Computed values

Compound & Case & Theory & Remark & Result \\
\hline
free pair of neutral vanadium and barium atoms & lowest electronic state found, head-on collision, by centre-of-mass energy & scalar-relativistic LDA & not checked against measurements & distance of closest approach at 1000 eV 0.613 Å; distance of closest approach at 3000 eV 0.4371 Å \\
free pair of neutral oxygen and krypton atoms & lowest electronic state found, head-on collision, by centre-of-mass energy & scalar-relativistic r2SCAN & not checked against measurements & distance of closest approach at 1000 eV 0.4199 Å; distance of closest approach at 3000 eV 0.2716 Å \\
free pair of neutral titanium and ruthenium atoms & lowest electronic state found, head-on collision, by centre-of-mass energy & scalar-relativistic MP2 & not checked against measurements & distance of closest approach at 100 eV 0.990 Å; distance of closest approach at 300 eV 0.795 Å; distance of closest approach at 1000 eV 0.587 Å; distance of closest approach at 3000 eV 0.4044 Å \\
free pair of neutral cobalt and hafnium atoms & lowest electronic state found, head-on collision, by centre-of-mass energy & scalar-relativistic CCSD(T) & not checked against measurements; lacks spin-orbit coupling, which matters here; less sure, as one determinant describes the pair poorly & distance of closest approach at 1 eV 1.603 Å; distance of closest approach at 30 eV 1.248 Å; distance of closest approach at 100 eV 1.036 Å \\
free pair of neutral manganese and strontium atoms & lowest electronic state found, head-on collision, by centre-of-mass energy & scalar-relativistic MP2 & not checked against measurements; far from CCSD(T), as second order isn't enough & distance of closest approach at 30 eV 1.272 Å \\
an isolated pair of neutral Li and Cl atoms & lowest electronic state found, head-on collision, by centre-of-mass energy & scalar-relativistic MP2 & not checked against measurements; less sure, as one determinant describes the pair poorly & distance of closest approach at 3000 eV 0.120 Å \\
an isolated pair of neutral Br and Sr atoms & lowest electronic state found, head-on collision, by centre-of-mass energy & scalar-relativistic Hartree-Fock & not checked against measurements & distance of closest approach at 1000 eV 0.625 Å; distance of closest approach at 3000 eV 0.4425 Å \\
free pair of neutral nitrogen and magnesium atoms & lowest electronic state found, head-on collision, by centre-of-mass energy & scalar-relativistic ωB97M-V & not checked against measurements & distance of closest approach at 1 eV 1.590 Å; distance of closest approach at 3 eV 1.449 Å; distance of closest approach at 10 eV 1.218 Å; distance of closest approach at 30 eV 0.943 Å; distance of closest approach at 100 eV 0.659 Å; distance of closest approach at 300 eV 0.4643 Å \\
free pair of neutral krypton and indium atoms & lowest electronic state found, head-on collision, by centre-of-mass energy & scalar-relativistic r2SCAN & not checked against measurements & distance of closest approach at 1000 eV 0.676 Å; distance of closest approach at 3000 eV 0.4759 Å \\
free pair of neutral neon and calcium atoms & lowest electronic state found, head-on collision, by centre-of-mass energy & scalar-relativistic CCSD(T) & not checked against measurements & distance of closest approach at 1000 eV 0.3906 Å; distance of closest approach at 3000 eV 0.2376 Å \\
an isolated pair of neutral Zn and Te atoms & lowest electronic state found, head-on collision, by centre-of-mass energy & scalar-relativistic LDA & not checked against measurements & distance of closest approach at 1000 eV 0.639 Å; distance of closest approach at 3000 eV 0.4583 Å \\
free pair of neutral cobalt and palladium atoms & lowest electronic state found, head-on collision, by centre-of-mass energy & scalar-relativistic ωB97M-V & not checked against measurements & distance of closest approach at 1000 eV 0.605 Å; distance of closest approach at 3000 eV 0.431 Å \\
an isolated pair of neutral K and Pb atoms & lowest electronic state found, head-on collision, by centre-of-mass energy & scalar-relativistic Hartree-Fock & not checked against measurements & distance of closest approach at 300 eV 0.894 Å; distance of closest approach at 1000 eV 0.642 Å; distance of closest approach at 3000 eV 0.4492 Å \\
free pair of neutral chlorine and tellurium atoms & lowest electronic state found, head-on collision, by centre-of-mass energy & scalar-relativistic CCSD(T) & not checked against measurements & distance of closest approach at 1 eV 1.853 Å; distance of closest approach at 3 eV 1.774 Å; distance of closest approach at 10 eV 1.615 Å; distance of closest approach at 30 eV 1.404 Å; distance of closest approach at 100 eV 1.115 Å; distance of closest approach at 300 eV 0.838 Å \\
free pair of neutral zirconium and osmium atoms & lowest electronic state found, head-on collision, by centre-of-mass energy & scalar-relativistic PBE0 & not checked against measurements; lacks spin-orbit coupling, which matters here & distance of closest approach at 1 eV 1.638 Å; distance of closest approach at 3 eV 1.599 Å; distance of closest approach at 10 eV 1.506 Å; distance of closest approach at 30 eV 1.362 Å; distance of closest approach at 100 eV 1.153 Å \\
free pair of neutral vanadium and mercury atoms & lowest electronic state found, head-on collision, by centre-of-mass energy & scalar-relativistic ωB97M-V & not checked against measurements & distance of closest approach at 1 eV 2.259 Å; distance of closest approach at 3 eV 2.020 Å; distance of closest approach at 10 eV 1.718 Å; distance of closest approach at 30 eV 1.431 Å; distance of closest approach at 100 eV 1.125 Å; distance of closest approach at 300 eV 0.878 Å \\
an isolated pair of neutral Se and Os atoms & lowest electronic state found, head-on collision, by centre-of-mass energy & scalar-relativistic CCSD(T) & not checked against measurements & distance of closest approach at 300 eV 0.917 Å; distance of closest approach at 1000 eV 0.679 Å; distance of closest approach at 3000 eV 0.503 Å \\
an isolated pair of neutral Ga and Lu atoms & lowest electronic state found, head-on collision, by centre-of-mass energy & scalar-relativistic CCSD(T) & not checked against measurements; less sure, as one determinant describes the pair poorly & distance of closest approach at 3 eV 1.932 Å; distance of closest approach at 10 eV 1.674 Å \\
free pair of neutral neon and strontium atoms & lowest electronic state found, head-on collision, by centre-of-mass energy & scalar-relativistic r2SCAN & not checked against measurements & distance of closest approach at 1 eV 2.088 Å; distance of closest approach at 3 eV 1.807 Å; distance of closest approach at 10 eV 1.508 Å; distance of closest approach at 30 eV 1.221 Å; distance of closest approach at 100 eV 0.910 Å; distance of closest approach at 300 eV 0.683 Å \\
an isolated pair of neutral Zr and Hg atoms & lowest electronic state found, head-on collision, by centre-of-mass energy & scalar-relativistic PBE0 & not checked against measurements & distance of closest approach at 1000 eV 0.732 Å; distance of closest approach at 3000 eV 0.532 Å \\
free pair of neutral magnesium and xenon atoms & lowest electronic state found, head-on collision, by centre-of-mass energy & scalar-relativistic LDA & not checked against measurements & distance of closest approach at 1000 eV 0.537 Å; distance of closest approach at 3000 eV 0.3598 Å \\
an isolated pair of neutral Mo and Ba atoms & lowest electronic state found, head-on collision, by centre-of-mass energy & scalar-relativistic MP2 & not checked against measurements; less sure, as one determinant describes the pair poorly & distance of closest approach at 1 eV 2.115 Å; distance of closest approach at 3 eV 1.922 Å \\
free pair of neutral argon and lutetium atoms & lowest electronic state found, head-on collision, by centre-of-mass energy & scalar-relativistic MP2 & not checked against measurements & distance of closest approach at 1 eV 2.437 Å; distance of closest approach at 3 eV 2.049 Å; distance of closest approach at 10 eV 1.701 Å; distance of closest approach at 30 eV 1.392 Å; distance of closest approach at 100 eV 1.075 Å; distance of closest approach at 300 eV 0.825 Å \\
free pair of neutral vanadium and lanthanum atoms & lowest electronic state found, head-on collision, by centre-of-mass energy & scalar-relativistic r2SCAN & not checked against measurements & distance of closest approach at 300 eV 0.855 Å; distance of closest approach at 1000 eV 0.612 Å; distance of closest approach at 3000 eV 0.4381 Å \\